Computed values

Formula & System & Method & Remark & Result \\
\hline
polar orthorhombic (Pca21) ZrO2 with La on 6.25% of the cation sites and compensating vacancies on 1.56% of the O sites & (111) film at +1% biaxial strain, one quasi-random Zr30La2O63 cell & r2SCAN+rVV10 & not checked against measurements & unit-cell dimension a 5.320 Å; b lattice parameter 5.107 Å; unit-cell edge c 5.147 Å \\
B-doped wurtzite AlN with B on 4.17% of cation sites & (0001) epitaxial film, -1% biaxial strain, alloy modeled by one Al$_{46}$B$_2$N$_{48}$ SQS & GGA-PBEsol & not checked against measurements & unit-cell dimension a 3.060 Å; unit-cell edge c 4.978 Å \\
rutile-structured TiO$_2$ & (110) film strained 50% of the way to the lattice of RhO2, space group Ima2, the ideal rutile cell's axes a ≤ b & r2SCAN+rVV10 & not checked against measurements & length of lattice vector a 4.541 Å; b-axis lattice constant 4.541 Å; cell parameter along the c axis 3.018 Å; formula-unit volume 31.12 Å3; greatest deviation of any interaxial angle from 90° 0.3 ° \\
La-doped wurtzite AlN with La on 33.3% of cation sites & (0001) epitaxial film, +3% biaxial strain, alloy modeled by one Al$_{32}$La$_{16}$N$_{48}$ SQS & LDA & not checked against measurements & unit-cell dimension a 3.448 Å; unit-cell edge c 5.207 Å \\